First-principles data

Within r²SCAN, BaZn2S3 in Cc is found to have a volumetric mass density of 4.32 g cm⁻³, a decomposition energy ΔE_d (compound minus competing phases) of 34 meV atom⁻¹ and a cohesive energy of 3.75 eV/atom.
Within r²SCAN+U, CuNb2F12 in P-1 (remark: the magnetic order is undecided) is found to have a magnetic moment of 0.07 μB per atom.
AlHfVO6 in P2_12_12_1 was studied in r²SCAN, where its magnetic moment equals 0.00 μB per atom.
Ga2MoSe6 in P2_1/c was studied in r²SCAN+rVV10, where its volumetric mass density equals 5.13 g cm⁻³, its decomposition energy ΔE_d (compound minus competing phases) equals 50 meV atom⁻¹ and its cohesive energy equals 3.73 eV/atom.
Within r²SCAN+rVV10, ScIn5S4 in Pm is found to have a volumetric mass density of 4.90 g cm⁻³, a decomposition energy ΔE_d (compound minus competing phases) of 50 meV atom⁻¹, a cohesive energy of 3.83 eV/atom and a total density of states (TDOS) at E_F of 0.13 per eV per atom.
Within RPBE, GeBO2 in C2 (compare: mixture) is found to have a V_0 (RPBE) of 16.37 Å3/atom and a ΔE_f (RPBE) of -1.632 eV/atom.
Within r²SCAN, Na9Ni7Al12O36 in Amm2 is found to have a rigidity modulus of 53 GPa and an E-modulus of 134 GPa.
D019 TiCo3 in P6_3/mmc was studied in r²SCAN, where its volumetric mass density equals 8.01 g cm⁻³, its decomposition energy ΔE_d (compound minus competing phases) equals 97 meV atom⁻¹, its cohesive energy equals 4.82 eV/atom and its total density of states (TDOS) at E_F equals 1.06 per eV per atom.
Within r²SCAN, Fe4Ga2O9 in P-3c1 is found to have an enthalpy of formation of -1.79 eV/atom.
Sr10Ni5O19 in Immm was studied in r²SCAN+U (remark: the magnetic order is undecided), where its magnetic moment equals 0.06 μB per atom.
Experimentally, SiO2 (amorphous, fused silica) has a band gap of 9.0 eV (298 K). Within r²SCAN0, SiO2 (silicon(IV) oxide) in Ia-3 is found to have a computed band-gap energy of 9.02 eV.
MoSe3 (molybdenum triselenide) in C2 was studied in r²SCAN+rVV10, where its enthalpy of formation equals -0.54 eV/atom.
Within HSE, Th2OsTe in P6_3/mmc is found to have a computed band-gap energy of 0.00 eV.
Zr3Nb2Sn2As in P4/mmm was studied in r²SCAN, where its volume equals 21.2 Å3/atom.
Ba4CuO4 in P4/nmm was studied in r²SCAN, where its magnetic moment equals 0.00 μB per atom.
When TeO2 (P41212) is measured, the formation enthalpy is -77.1 kcal/mol (298 K). Within r²SCAN+rVV10, TeO2 (tellurium(IV) oxide) in P2_1/m (NM calculation) is found to have an enthalpy of formation of -1.02 eV/atom.